Ag(111) [Fm-3m] on BiVO4(001) [Pbcn] by r2SCAN+rVV10 -> minimum distance across the interface d_min 2.36 Å, interface dipole Δ -0.73 eV
Ir2Si/Si(111) stack, with La segregation by r²SCAN -> interface energy -1.01 J m⁻²
AlInAs2(112) [P-4m2] [zincblende (110)]/LaYO3(100) [Pnma] interface by r2SCAN+rVV10 with HSE06 band edges -> valence band lineup (film measured from the substrate) 2.50 eV, conduction band lineup (film measured from the substrate) -2.45 eV
P63/mmc C(0001) on R3c LiTaO3(11-20) by r2SCAN+rVV10 with HSE06 band edges (remark: this method failed a lab check: a barrier's change between two metals on one substrate) -> φ_Bn 1.01 eV, φ_Bp 4.23 eV
GdSi/Ga2AsP(001) stack by r²SCAN -> interface energy -0.58 J m⁻²
Bi2Se3(0001) [R-3m] on GaSe(0001) [P-6m2] by r2SCAN+rVV10 -> ideal work of separation 0.21 J m⁻², minimum distance across the interface d_min 3.52 Å, interface dipole Δ 0.19 eV
MgTiO3(0001) [R-3]/K3As(0001) [P6_3/mmc] interface by r2SCAN+rVV10 with HSE06 band edges -> valence band lineup (film measured from the substrate) -4.09 eV, conduction band lineup (film measured from the substrate) 0.45 eV
RuB2 on diamond(110) by r²SCAN -> interface energy 4.19 J m⁻²
WB2(0001) [P6_3/mmc] on BiSe2(10-1) [C2/m] by r2SCAN+rVV10 (remark: this method failed a lab check: work of separation) -> ideal work of separation 3.39 J m⁻²
Mo2C(111) [Pbcn] on Sr(10-10) [P6_3/mmc] by r2SCAN+rVV10 -> ideal work of separation 2.22 J m⁻², minimum distance across the interface d_min 2.57 Å, work function of the film minus that of the substrate 1.60 eV
In_Ge at the GeO2/Ge(001) heterointerface, 1.55×10¹⁴ per cm² by r²SCAN (remark: a nearly equal site gives another shift; energies inside the insulator are largely the cost of charging the slab; a lone dopant may differ; an idealized interface; this method failed its lab check) -> energy with respect to the main interfacial site when replacing Ge in the germanium interior 0.17 eV, E(Ge site, 6th atomic layer of Ge) − E(main interface site) 0.10 eV, solute energy relative to the main interface site (Ge site, third atomic layer on the Ge side) 0.05 eV, E(Ge site, 2nd atomic layer of Ge) − E(main interface site) 0.00 eV, energy difference ΔE for Ge-site substitution in the first Ge atomic layer, measured from the main interface site 0.03 eV, interstitial energy in the GeO2 interior with respect to the main interface site 0.28 eV
CuAl(10-1) [C2/m] on ZnS(110) [F-43m] by r2SCAN+rVV10 (remark: this method failed a lab check: work of separation) -> ideal work of separation 0.96 J m⁻²